{"formula": "MgCdGa4O8 (magnesium cadmium gallium oxide)", "sg": "F-43m", "xc": "LDA", "remark": "doubtful", "directional harmonic mean hole mass ⟨1/mh*⟩⁻¹ [m_e]": 2.719}
{"formula": "CuAu-ordered GaAlN2", "case": "under an applied pressure of 4 GPa", "xc": "r2SCAN", "directional harmonic mean hole mass ⟨1/mh*⟩⁻¹ [m_e]": 0.559}
{"formula": "In2AlGaS4 (indium aluminum gallium sulfide)", "sg": "C2", "xc": "WC", "directional harmonic mean hole mass ⟨1/mh*⟩⁻¹ [m_e]": 0.490}
{"formula": "ScAl5N6 (scandium aluminum nitride)", "sg": "P3m1", "xc": "LAK", "directional harmonic mean hole mass ⟨1/mh*⟩⁻¹ [m_e]": 1.476}
{"formula": "Sn3Te2I2", "sg": "C2/m", "xc": "SCAN+rVV10", "directional harmonic mean hole mass ⟨1/mh*⟩⁻¹ [m_e]": 0.125}
{"formula": "Tl3VSe3S", "sg": "R3m", "xc": "r²SCAN+SOC", "remark": "doubtful", "directional harmonic mean hole mass ⟨1/mh*⟩⁻¹ [m_e]": 0.826}
{"formula": "CsTlInNbTe4", "sg": "I222", "xc": "PBEsol", "directional harmonic mean hole mass ⟨1/mh*⟩⁻¹ [m_e]": 0.447, "G_VRH [GPa]": 5.74, "Young's modulus E in the Hill approximation [GPa]": 15.43, "maximum zone-centre vibrational frequency of the computational cell [1/cm]": 269.4, "ΔE_mix vs. I-42m CsTl2NbTe4 and I-42m CsIn2NbTe4 [meV atom⁻¹]": -2.876, "Poisson's ratio (Voigt–Reuss–Hill average)": 0.345}
{"formula": "Ga3BN2P2", "sg": "P-4m2", "xc": "AM05", "remark": "doubtful: the gap is so narrow that the bands may be inverted", "directional harmonic mean hole mass ⟨1/mh*⟩⁻¹ [m_e]": 0.235}
{"formula": "Li4GaBr5", "sg": "I4/m", "xc": "LAK", "directional harmonic mean hole mass ⟨1/mh*⟩⁻¹ [m_e]": 0.519}
{"formula": "Mg3ZnS4 (magnesium zinc sulfide)", "sg": "R-3m", "xc": "LDA", "directional harmonic mean hole mass ⟨1/mh*⟩⁻¹ [m_e]": 0.732}
{"formula": "Ca4Cl5F3", "sg": "Pm", "xc": "EV93", "remark": "doubtful", "directional harmonic mean hole mass ⟨1/mh*⟩⁻¹ [m_e]": 4.464}
{"formula": "Sc2InAlN4", "sg": "R3m", "xc": "AM05", "directional harmonic mean hole mass ⟨1/mh*⟩⁻¹ [m_e]": 0.545}
{"formula": "HfTiSi2S8", "sg": "I-4m2", "xc": "PBEsol", "directional harmonic mean hole mass ⟨1/mh*⟩⁻¹ [m_e]": 0.964, "G_VRH [GPa]": 45.78, "Young's modulus E in the Hill approximation [GPa]": 117.8, "maximum zone-centre vibrational frequency of the computational cell [1/cm]": 597.7, "Poisson's ratio (Voigt–Reuss–Hill average)": 0.287, "longitudinal sound velocity vl (polycrystalline) [km/s]": 6.359}
{"formula": "SrSc2HfO6 (strontium scandium hafnium oxide)", "sg": "R-3", "xc": "r2SCAN", "remark": "doubtful", "directional harmonic mean hole mass ⟨1/mh*⟩⁻¹ [m_e]": 1.155}
{"formula": "ZnN6", "sg": "C2", "xc": "PBEsol", "directional harmonic mean hole mass ⟨1/mh*⟩⁻¹ [m_e]": 1.806, "G_VRH [GPa]": 7.42, "Young's modulus E in the Hill approximation [GPa]": 19.39, "Poisson's ratio (Voigt–Reuss–Hill average)": 0.307, "longitudinal sound velocity vl (polycrystalline) [km/s]": 3.258, "aggregate shear-wave velocity VS [km/s]": 1.720}
{"formula": "KCdTlCl6 (potassium cadmium thallium chloride)", "sg": "P312", "xc": "rev-vdW-DF2", "remark": "doubtful", "directional harmonic mean hole mass ⟨1/mh*⟩⁻¹ [m_e]": 3.197}
{"formula": "BaSr2Tl4O9 (barium strontium thallium oxide)", "sg": "R32", "xc": "r2SCAN", "remark": "doubtful", "directional harmonic mean hole mass ⟨1/mh*⟩⁻¹ [m_e]": 1.432}
{"formula": "Ga5PAs3Sb", "sg": "Imm2", "xc": "AK13", "directional harmonic mean hole mass ⟨1/mh*⟩⁻¹ [m_e]": 0.182}
{"formula": "Cd3PCl3", "sg": "Pm", "xc": "r2SCAN", "directional harmonic mean hole mass ⟨1/mh*⟩⁻¹ [m_e]": 0.383}
{"formula": "Na2GaF5 (sodium gallium fluoride)", "sg": "P4/mmm", "xc": "PBEsol+D3(BJ)", "remark": "doubtful", "directional harmonic mean hole mass ⟨1/mh*⟩⁻¹ [m_e]": 2.794}
{"formula": "ZnPb4S2Te3", "sg": "R3m", "xc": "LDA", "directional harmonic mean hole mass ⟨1/mh*⟩⁻¹ [m_e]": 0.813}
{"formula": "RbPbTlBr6", "sg": "P312", "xc": "r2SCAN", "remark": "doubtful", "directional harmonic mean hole mass ⟨1/mh*⟩⁻¹ [m_e]": 4.675}
{"formula": "barium hafnium sulfide", "sg": "Cmmm", "xc": "r²SCAN+SOC", "directional harmonic mean hole mass ⟨1/mh*⟩⁻¹ [m_e]": 0.674}
{"formula": "ZnSiAsSb", "sg": "Cc", "xc": "PBEsol", "directional harmonic mean hole mass ⟨1/mh*⟩⁻¹ [m_e]": 0.111}
{"formula": "Li-Ti-Rh-Pb compound LiTiRhPb", "sg": "F-43m", "xc": "PBEsol", "remark": "doubtful", "directional harmonic mean hole mass ⟨1/mh*⟩⁻¹ [m_e]": 0.960}
{"formula": "Sr2OBr2", "sg": "Ibam", "xc": "r²SCAN+D3(BJ)", "remark": "doubtful", "directional harmonic mean hole mass ⟨1/mh*⟩⁻¹ [m_e]": 2.492}
{"formula": "Zn2GaPN4", "sg": "I-4", "xc": "PBEsol", "directional harmonic mean hole mass ⟨1/mh*⟩⁻¹ [m_e]": 0.998, "G_VRH [GPa]": 104.3, "Young's modulus E in the Hill approximation [GPa]": 266.0, "single-crystal elastic constant C11 [GPa]": 288.3, "single-crystal elastic constant C12 [GPa]": 142.8}
{"formula": "Cd3HgS2Se2", "sg": "Pmm2", "xc": "r2SCAN", "directional harmonic mean hole mass ⟨1/mh*⟩⁻¹ [m_e]": 0.228}
{"formula": "Cs2Sb2STe2Se", "sg": "P1", "xc": "r2SCAN", "directional harmonic mean hole mass ⟨1/mh*⟩⁻¹ [m_e]": 1.427}
{"formula": "RbKBaSrBr6", "sg": "R3", "xc": "LDA", "remark": "doubtful: it relaxed to a cell whose proportions differ from the given one's by over 8%", "directional harmonic mean hole mass ⟨1/mh*⟩⁻¹ [m_e]": 1.006}
{"formula": "Mg2Zn3CdSe4Te2", "sg": "P1", "xc": "r2SCAN", "remark": "doubtful", "directional harmonic mean hole mass ⟨1/mh*⟩⁻¹ [m_e]": 0.339}
{"formula": "ScNaSSe", "sg": "R3m", "xc": "LDA", "remark": "doubtful", "directional harmonic mean hole mass ⟨1/mh*⟩⁻¹ [m_e]": 0.406}